Calculated properties

gaseous SeCl(NHMe)⁻, doublet, in loosely held pieces, anion of: chloro(methylamido)selenium by ωB97X-D3(BJ) => ZPE 1.482 eV, min. harmonic vib. freq. 65 1/cm, max. harmonic vib. freq. 3177 1/cm
oxygen vacancy near the a-SiO2/a-InGaZnO4 interface, at a depth of 3.3 Å in amorphous InGaZnO4 from interface 1, with 1 Ga, 1 In and 2 Zn nearest neighbors by DFT (r2SCAN) (remark: one site in one model; shallow levels aren't counted; includes a wider rearrangement of the stack; a lower structure may be missing) => charge state stable throughout the band gap of amorphous InGaZnO4 2 e
aluminum-doped ZrO2 in the polar Pca2_1 phase, Al on 6.25% of cation sites with compensating V_O on 1.56% of O sites, (001) film, in-plane biaxial strain +2%, a single quasi-random Zr30Al2O63 configuration by r2SCAN+rVV10 (remark: the polar phase is strongly distorted) => average volume per cation 34.56 Å^3, average polar distortion amplitude per anion, measured from the fluorite positions 0.203 angstrom, mean of the two in-plane normal stresses (positive in tension) 7.2 GPa
amorphous gallium zinc oxide with an atomic Ga:Zn ratio of 5:1, Ga atom (bonded to 5 O; 2.49 Å from the defect) at interstitial H (charge +1; as a hydroxyl; nearest metals Ga at 2.5 Å, Ga at 2.5 Å, Zn at 2.5 Å, Zn at 2.5 Å and Ga at 2.6 Å) by DFT (r2SCAN) (remark: such values missed their lab check; a learned potential made the glass; includes a lasting rearrangement of the glass; the sign means little, as η is near 1) => nuclear quadrupole coupling constant C_Q of ⁷¹Ga -25.2 MHz, quadrupolar asymmetry parameter ηQ 0.92
the reaction cyclo[CCH2CH2CHCHCH2CHCH]* + O* → cyclo[CCCH2CH2CHCHCH2CH]* + OH* on Rh(211) by optB88-vdW//rev-vdW-DF2 (remark: the same calculation in rev-vdW-DF2 missed its lab check) => barrier height from the separately adsorbed reactants 1.26 eV
hydroxylated m-ZrO2(-111) surface (4.5 bridging OH/nm²), reaction [C4H9S]* + MoCl5 → Cl* + [C4H9S]MoCl4 at a full inhibitor layer of butanethiol (bound by BuSH + OH* → C4H9S* + H2O; 3.0 per nm²), cell footprint 1.33 nm², gas pressure set to 10 Pa by transition-state theory on HSE06-D3(BJ)//r2SCAN+rVV10 (remark: not checked against measurements; in the adsorbed product the ligand only bridges to the surface; with estimated vibrations) => EA (Arrhenius) for volatile product desorption at 400 °C 2.03 eV, log10 of the desorption rate constant of the gaseous product in s⁻¹ at 400 °C 4.4
tetragonal Os2BaP2 in I4/mmm, no. 139, geometry optimized at the r²SCAN level by PBEsol + Boltzmann transport with a constant mean free path (remark: the same calculation in r2SCAN missed its lab check; so anisotropic that a polycrystal's value can lie far from the mean) => ordinary Hall coefficient for B ∥ a and ωcτ ≪ 1 at 295 K (RH < 0 for electrons) 3.71 ×10⁻¹⁰ m³/C, RH (ordinary, B → 0, B ∥ c, T = 295 K, negative if electron-like) -0.024 ×10⁻¹⁰ m³/C, direction-averaged ordinary low-field Hall coefficient RH at 295 K (negative for electrons) 2.47 ×10⁻¹⁰ m³/C
gas-phase reaction Ir(MeCp)(chd) → Ir(MeCp) + chd, chd: 1,3-cyclohexadiene by a collision-limit estimate on CCSD(T)//PBE0-D3(BJ) with Lindemann falloff (remark: not checked against measurements; the products need a change of spin) => log k upper limit (base 10, k in s⁻¹) at 300 °C and 100 Pa N2 -21.8
hydroxylated m-HfO2(-111) slab with 2.3 singly coordinated and 2.3 bridge-bonded OH groups per nm² of surface, surface Hf atom (bonded to 6 O, and to C of the adsorbate; 1.6 Å below the adsorbate-free surface's top heavy atom) beside intact adsorbed pyrrole, adsorption density 0.76 nm⁻² by HSE06 ΔSCF on r2SCAN+rVV10 geometries (remark: its lab check passed, but had no case like this; less sure for a transition metal in a compound) => ΔEB(Hf 4f7/2) relative to the substrate line 0.20 eV
non-crystalline SrTiO3, reaction Ti-O + H2O → Ti-OH + H-O of one molecule with one Ti-O bond, at one 1.8 Å bond of the attacked TiO5 unit, selected for low transition-state energy, the leaving O bound to 1 Ti and 3 Sr at 94°, 105° and 156° from the bond by r2SCAN+rVV10 (remark: a learned potential made the glass; other bonds change too; the molecule splits at another bond first; the attacked bond doesn't fully break) => zero-point contribution to the energy of reaction (referenced to the isolated molecule and pristine glass) 0.10 eV
clean (110) surface of tungsten, F atom (bonded to C; one of 5 alike) of intact adsorbed hexafluoroacetylacetone (enol), adsorption density 0.88 nm⁻² by r2SCAN+rVV10 => bond length d(F-C) 1.34 angstrom, vertical distance above the highest heavy atom of the adsorbate-free surface 3.3 angstrom
two-atom system of uncharged Sb and Pb in free space, lowest-energy electronic solution found, classical scattering integral over the repulsive part of the pair potential, Sb impact on Pb at rest, energy as E_lab by scalar-relativistic r2SCAN (remark: not checked against measurements) => nuclear stopping cross section at 159 eV 443 eV Å², nuclear stopping cross section at 476 eV 882 eV Å², nuclear stopping cross section at 1588 eV 1720 eV Å², nuclear stopping cross section at 4763 eV 2880 eV Å²